compound  symmetry  system  method  remark  result
Ir  Fm-3m  randomly placed S atoms on Ir sites, 12.0 per 100 lattice sites, atoms at rest, averaged over directions  PBEsol + Kubo-Greenwood  many defects may have changed form on relaxing; not fully relaxed  residual electrical resistivity 54.8 uOhm cm; specific residual resistivity of the defects ρ_0/c 4.6 μΩ cm per % of sites
amorphous Ir60Ta15N25  -  melt-quenched, atoms at rest  r2SCAN + Kubo-Greenwood on PBEsol geometries  this method missed its lab check on glasses; its elements have begun to separate, so it may depend on the cell's size; a learned potential made the glass  ρ_0 183 uOhm cm
CoSi  No. 198  nitrogen atoms inserted at random interstitial positions, defect-to-lattice-site ratio 6.2:100, initial spin moments aligned parallel, no thermal displacements, directional average, majority and minority spin channels as parallel resistors  PBEsol + Kubo-Greenwood  not checked against measurements; spin mixing could raise it; unreliable and perhaps mostly an artifact, as the method gives even the perfect crystal a sizable resistivity; the host has few or slow carriers, so it may be off severalfold  residual electrical resistivity 402 uOhm cm; specific residual resistivity of the defects ρ_0/c 64 μΩ cm per % of sites
Ir₃₅Ta₆₅ as a non-crystalline solid  -  rapidly cooled from the melt, vibrations excluded  r2SCAN + Kubo-Greenwood on PBEsol geometries  this method missed its lab check on glasses; not fully relaxed; a learned potential made the glass  ρ_0 161 uOhm cm
Al  No. 225  random substitution of aluminum by silver, concentration of 12.0 per 100 host sites, no thermal vibrations, isotropic average  PBEsol + Kubo-Greenwood  -  residual electrical resistivity 9.9 uOhm cm; specific residual resistivity of the defects ρ_0/c 0.82 μΩ cm per % of sites
NiSi  Pnma  randomly placed Cl atoms on Si sites, 12.0 per 100 lattice sites, or 24% of the Si sites, atoms at rest, averaged over directions  PBEsol + Kubo-Greenwood  a cell changed shape, which a film might not allow  residual electrical resistivity 191 uOhm cm; specific residual resistivity of the defects ρ_0/c 16 μΩ cm per % of sites
amorphous Ti72Al18N10  -  melt-quenched, atoms at rest  PBEsol + Kubo-Greenwood  the same calculation in r2SCAN missed its lab check on glasses; one sample is partly crystalline; a learned potential made the glass  ρ_0 184 uOhm cm
NiAl  No. 221  random substitution of aluminum by hafnium, 2.8 defects per 100 lattice sites, i.e. 6% of the Al sublattice, static lattice, directionally averaged  r2SCAN + Kubo-Greenwood on PBEsol geometries  -  residual electrical resistivity 19.3 uOhm cm; specific residual resistivity of the defects ρ_0/c 6.8 μΩ cm per % of sites
CoSi2  Fm-3m  randomly placed Al atoms on Si sites, 5.8 per 100 lattice sites, or 9% of the Si sites, atoms at rest, averaged over directions  PBEsol + Kubo-Greenwood  the extrapolation to zero broadening is over 20% unsure  residual electrical resistivity 8.0 uOhm cm; specific residual resistivity of the defects ρ_0/c 1.4 μΩ cm per % of sites
CuAl2  I4/mcm  randomly placed P atoms on Al sites, 2.9 per 100 lattice sites, or 4% of the Al sites, atoms at rest, averaged over directions  LDA + Kubo-Greenwood on PBEsol geometries  -  residual electrical resistivity 10.5 uOhm cm; specific residual resistivity of the defects ρ_0/c 3.7 μΩ cm per % of sites
Ti₄₈W₁₂N₄₀ as a non-crystalline solid  -  rapidly cooled from the melt, vibrations excluded  r2SCAN + Kubo-Greenwood on PBEsol geometries  this method missed its lab check on glasses; a learned potential made the glass  ρ_0 231 uOhm cm
amorphous Ir65Ti35  -  melt-quenched, atoms at rest  r2SCAN + Kubo-Greenwood on PBEsol geometries  this method missed its lab check on glasses; a learned potential made the glass  ρ_0 168 uOhm cm
Ti₄₈B₁₂N₄₀ as a non-crystalline solid  -  rapidly cooled from the melt, vibrations excluded  r2SCAN + Kubo-Greenwood on PBEsol geometries  this method missed its lab check on glasses; some light atoms bonded to each other; a learned potential made the glass  ρ_0 280 uOhm cm
W  Im-3m  randomly placed S atoms on W sites, 6.0 per 100 lattice sites, atoms at rest, averaged over directions  r2SCAN + Kubo-Greenwood on PBEsol geometries  spin-orbit coupling, which is left out, would probably raise it; not fully relaxed  residual electrical resistivity 75.2 uOhm cm; specific residual resistivity of the defects ρ_0/c 13 μΩ cm per % of sites